1. α-cristobalite SiO2(101) with 4.9 single silanols per nm², band of the umbrella of CH3 bonded to C (2 modes per cell) at the reacting site after the step O-SiMe3* + AlMe2(OiPr) → O-AlMe(OiPr)* + SiMe4 (earlier: SiMe3(NMe2) binds at O-H and loses NMe2 as HNMe2), 1.6 nm² cell: rev-vdW-DF2 (remark: not checked against measurements; the product may have lower forms) per-cell infrared absorption intensity for light polarized normal to the surface 11 km/mol